Formula  Space group  Case  Functional  Remark  Theoretical band gap [eV]
ordered Ge0.75Si0.25  P-4m2  at 6 gigapascals  GFN1-xTB (tight binding)  doubtful: the gap is so narrow that the bands may be crossed or inverted  0.09